DFT results

O interstitial at the asymmetric Σ75 (3 -4 0)/(2 -11 10) grain boundary in fcc Ir (misorientation 52.2°), site ranked 94 of 132 from the most stable by a learned potential, 0.9 solute atoms per nm² | DFT-PBEsol (remark: not checked against measurements; the solute changed the boundary's structure) | binding energy relative to the solute's most stable bulk Ir site, negative when bound: -0.93 eV
O diffusion along the coincidence interface of Ir(111) with N-terminated wurtzite AlN(000-1), matched at 4:3 surface cells, rotated by 30°, AlN strained by 1% and 1% | RPBE (remark: the same calculation in r2SCAN missed its lab check; an idealized interface; metastable, as the host can rebuild around the defect) | ΔE for moving the solute from its most stable bulk Ir site to the segregation site (negative = downhill): -1.93 eV
Cl diffusion along the Ir(111)/Si-terminated 3C-SiC(111) coincidence interface, matched at 4:3 surface cells, rotated by 30°, SiC strained by 1.9% and 1.9% | DFT-PBEsol (remark: the same calculation in r2SCAN missed its lab check; an idealized interface) | ΔE for moving the solute from its most stable bulk Ir site to the segregation site (negative = downhill): -1.98 eV
Zr diffusion along the coincidence interface of Ir(111) with Ti-terminated TiN(111), matched at 16:13 surface cells, rotated by 13.9°, TiN strained by 0.8% and 0.8% | DFT-r2SCAN (remark: this method missed its lab check; an idealized interface; metastable, as the host can rebuild around the defect) | ΔE for moving the solute from its most stable bulk Ir site to the segregation site (negative = downhill): 0.02 eV